First-principles data

We ran SOGGA on the (100) surface of Rb2PdH4 (I4/mmm) (6.0 Å film) and found that its conduction band minimum below the vacuum level is 1.49 eV.

When Sc3Pd2Al3Si (P31m) is calculated with r2SCAN+D3(BJ)-ATM, the mean density of states in a window of roughly ±0.4 eV centred on E_F is 0.440 states/eV per atom.

When neutral V(Na) (site 2 of 3) in monoclinic Na5NpO6 (C2/m) (36-site supercell) is calculated with r2SCAN, the cell spin magnetic moment is 1 Bohr magnetons and the largest on-site spin moment is 0.115 Bohr magnetons.

When CaCu2O4 (I41/a) is calculated with HSE06, the calculated largest energy gap near the Fermi level is 2.186 eV and the calculated energy of the lowest unoccupied state relative to the highest occupied state is 2.186 eV.

When neutral Ag(Zn) (next to 4 Ag, 4 Rh and 6 Zn) in tetragonal Rh2AgZn3 (P4/mmm) (24-atom cell, chemical potentials of the pure elements) is calculated with PBEsol, the formation enthalpy is 1.15 eV.

When tetragonal RhCo2 (P4/nmm) is calculated with PBEsol, the lattice constant a is 2.586 Å, the unit cell dimension c is 10.37 Å, the mass density is 10.57 g/cm3, the mean NN distance is 2.475 Å and the shortest interatomic distance is 2.426 Å.

When a (001)-oriented monoclinic FePtNi surface (C2) (film thickness 10.6 Å) is calculated with EAM (force field), the E_surf is 2.31 J m-2.

We ran r2SCAN on a (10-10) slab of LaPtPdIn (ca. 8 Å thick, outermost lanthanum exchanged for yttrium) and found that its mean density of states in a window of roughly ±0.2 eV centred on E_F is 0.553 states/eV per atom.

We ran r2SCAN on orthorhombic CaY2Au2AgIn3 (Imm2) and found that its compression modulus is 77 GPa.

We ran v2-sregTM on a (101)-oriented tetragonal Ba4Mg3 surface (I4/mmm) (film thickness 12.5 Å) and found that its E_vac − E_F is 2.57 eV.

When a (010)-oriented triclinic RbBi2Br7 surface (P-1) (film thickness 9.1 Å) is calculated with vdW-DF3-opt1 (remark: doubtful: it includes the strain energy of another functional's geometry), the E_surf is 0.13 J m-2.

When neutral Mo(Hf) (site 3 of 3) in trigonal Hf3MoC2Si2 (P3m1) (32-atom cell, chemical potentials of the pure elements) is calculated with SOGGA (remark: doubtful: it includes the strain energy of another functional's geometry), the formation enthalpy is 1.58 eV.

We ran PET-MAD-S 1.6 (machine-learned potential) on tetragonal MgIn2Po4 (I-42m) and found that its elastic constant C44 is 13.85 GPa, its Poisson's ratio (Voigt–Reuss–Hill average) is 0.293, its isotropic aggregate V_P is 2.325 km/s, its polycrystalline shear wave velocity is 1.258 km/s and its Debye temperature from elastic constants is 123.9 K.

When an atomically thin sheet of monoclinic WMo2S5Te (Cm) (2-layer slab) is calculated with rVV10 (remark: doubtful), the conduction band minimum below the vacuum level is 3.87 eV.

We ran r2SCAN on Ir(Mo) (site 1 of 2) in δ3-MoN (12.5% Ir doping) and found that its mean density of states in a window of roughly ±0.4 eV centred on E_F is 0.348 states/eV per atom.

When Ta2WMo6 (C2/m) is calculated with PBEsol, the mean density of states in a window of roughly ±0.2 eV centred on E_F is 0.497 states/eV per atom, the shear modulus (VRH average) is 121.8 GPa, the E_Hill is 317.9 GPa, the Poisson's ratio (Voigt–Reuss–Hill average) is 0.304, the isotropic aggregate V_P is 5.754 km/s and the polycrystalline shear wave velocity is 3.051 km/s.

We ran MVS on a (001)-oriented orthorhombic Ca6Mg5Al surface (Immm) (film thickness 8.2 Å) and found that its E_vac − E_F is 3.27 eV.

When tetragonal HfNbNi2Si4 (P4mm) is calculated with EV93 (remark: doubtful), the magnetic moment is 0.10 μ_B/atom.

When cubic MgScZrIr (F-43m) is calculated with r2SCAN+D3(BJ)-ATM, the volume is 18.6 Å³/atom.

We ran r2SCAN on a (010)-oriented orthorhombic Mn3Ru2CoAs3 surface (Amm2) (film thickness 11.0 Å) and found that its mean density of states in a window of roughly ±0.2 eV centred on E_F is 0.393 states/eV per atom, its DOS spin polarization near E_F is 5.79 % and its largest on-site spin moment is 4.075 Bohr magnetons.

We ran PBEsol on In(Cd) (site 1 of 5) in monoclinic Cd5STe4 (Cm) (substituted fraction x = 1/15) (remark: doubtful: the moment doesn't fit the electron count, so bands are partly filled on this k-mesh) and found that its cell spin magnetic moment is 0.553 Bohr magnetons and its largest on-site spin moment is 0.046 Bohr magnetons.

When Hg(Zn) in cubic ScAuZnIn (F-43m) (substituted fraction x = 1/8) is calculated with PBEsol, the substitution energy is 0.03 eV.

We ran r2SCAN+D3(BJ) on orthorhombic Sc2ZrN3 (Immm) and found that its ΔH_f is -2.24 eV atom⁻¹.

We ran TM on Ir(V) in cubic V3Co (Pm-3n) (substituted fraction x = 1/24) (remark: doubtful: it includes the strain energy of another functional's geometry) and found that its substitution energy is -0.54 eV.

When GaSnTe (C2/m) is calculated with r2SCAN+D3(BJ), the mean density of states in a window of roughly ±0.4 eV centred on E_F is 0.090 states/eV per atom, the shear modulus (VRH average) is 15.15 GPa, the E_Hill is 38.24 GPa and the Poisson's ratio (Voigt–Reuss–Hill average) is 0.262.

We ran r2SCAN on Cd(Al) in Ta4AlC3 MAX phase (25% Cd doping) and found that its mean density of states in a window of roughly ±0.4 eV centred on E_F is 0.281 states/eV per atom.

We ran HISS+SOC on a (101)-oriented tetragonal MgLa2N2 surface (I4/mmm) (film thickness 10.8 Å) (remark: doubtful: it includes the strain energy of another functional's geometry) and found that its E_surf is 1.14 J m-2.

When Sc(Nb) in Cr3Si-type Nb3Al (substituted fraction x = 1/24) is calculated with r2SCAN, the mean density of states in a window of roughly ±0.4 eV centred on E_F is 1.093 states/eV per atom.

When the (110) surface of PdAl2 (Fm-3m) (14.6 Å film) is calculated with rMGGAC, the E_vac − E_F is 4.42 eV.

When a (110)-oriented tetragonal HfPd5In4 surface (P4/mmm) (film thickness 9.4 Å) is calculated with HISS (remark: doubtful), the mean density of states in a window of roughly ±0.2 eV centred on E_F is 0.288 states/eV per atom.

When a (11-20)-oriented rhombohedral Ba2Pd6CuP surface (R-3m) (film thickness 13.6 Å) is calculated with HSEsol (remark: doubtful: it includes the strain energy of another functional's geometry), the E_surf is 0.93 J m-2.

When Al(As) in hexagonal Ti2CAs (P6_3/mmc) (12.5% Al doping) is calculated with PBEsol+DMFT, the highest long-lived on-site d-electron moment in the paramagnetic (PM) phase is 0.088 Bohr magnetons and the max. instantaneous d moment is 1.568 Bohr magnetons.